Calculated properties

RbIrS2(0001) slab (R-3m)
functional: r²SCAN
surface energy γ: 0.52 J/m^2

Cu8Mg4Ge4Te15Cl (Cm), (210) surface
functional: r²SCAN
surface energy γ: 0.35 J/m^2

scheelite-type lanthanum arsenate(101) slab
functional: r²SCAN
surface energy γ: 1.00 J/m^2

Li2Nb4O11(100) slab (C2/c)
functional: r²SCAN
surface energy γ: 0.85 J/m^2

V5CAs3 (P63/mcm), (10-11) surface
functional: r²SCAN
surface energy γ: 1.25 J/m^2

Rh2CdGa(102) slab (P4/mmm)
functional: r²SCAN
surface energy γ: 1.64 J/m^2

HoMgIn(11-20) slab (P-62m)
functional: r²SCAN
surface energy γ: 1.16 J/m^2

Fe5CoGe6(101) slab (P2/m)
functional: r²SCAN
surface energy γ: 1.28 J/m^2

SrMg3O4(110) slab (Pm-3m)
functional: r²SCAN
surface energy γ: 0.21 J/m^2

MnRh5Zn6 (Immm), (001) surface
functional: r²SCAN
surface energy γ: 1.77 J/m^2

Sc6TcPd5(100) slab (Cmmm)
functional: GGA-PBEsol
surface energy γ: 1.49 J/m^2

Fe3Ni3B2(10-2) slab (P2_1)
functional: r²SCAN
surface energy γ: 2.56 J/m^2

Rb3Sn4(001) slab (Immm)
functional: r²SCAN
surface energy γ: 0.12 J/m^2

half-Heusler TiPdSn(111) slab
functional: r2SCAN+rVV10
surface energy γ: 1.85 J/m^2

ZnIn2GeN4(110) slab (Pmn2_1)
functional: r2SCAN+rVV10
surface energy γ: 1.63 J/m^2

C14 YRu2(10-11) slab
functional: r2SCAN+rVV10
surface energy γ: 2.34 J/m^2

TaSi15B8P8(20-3) slab (C2)
functional: r²SCAN
surface energy γ: 1.71 J/m^2

KBa2Al2F11 (I4/mmm), (001) surface
functional: r²SCAN
surface energy γ: 0.48 J/m^2

Ag16Zn8Sn7VTe8S24(110) slab (Cm)
functional: r2SCAN+rVV10
remark: may be polar
surface energy γ: 0.60 J/m^2

SrNbO3 (Pnma), (100) surface
functional: r²SCAN
surface energy γ: 1.46 J/m^2

ScInSe2(0001) slab (R-3m)
functional: r²SCAN
remark: may be polar
surface energy γ: 0.49 J/m^2

titanium pyroarsenate (TiAs2O7) (C2/c), (001) facet
functional: r²SCAN
surface energy γ: 0.91 J/m^2

RuIr8As23 (Pm), (10-1) surface
functional: r²SCAN
remark: may be polar
surface energy γ: 1.32 J/m^2

CdGaSbSe(100) slab (Pca2_1)
functional: r2SCAN+rVV10
surface energy γ: 0.49 J/m^2

Zr6ON2(013) slab (Pnnm)
functional: r²SCAN
surface energy γ: 2.45 J/m^2

CaPdTeO6(0001) slab (P-31c)
functional: r²SCAN
remark: may be polar
surface energy γ: 1.79 J/m^2

Hf3Cu3N(110) slab (Fd-3m)
functional: r²SCAN
surface energy γ: 2.13 J/m^2

Pb2InI5(111) slab (I4/mcm)
functional: r2SCAN+rVV10
surface energy γ: 0.26 J/m^2

Co2AlGe(211) slab (Fm-3m)
functional: r²SCAN
surface energy γ: 1.91 J/m^2

Y2CdIn(211) slab (Fm-3m)
functional: r²SCAN
surface energy γ: 1.12 J/m^2

MnFeAl2 (Pmmm), (110) surface
functional: r²SCAN
surface energy γ: 1.84 J/m^2

spinel MnRh2O4(311) slab
functional: r2SCAN+U
surface energy γ: 1.73 J/m^2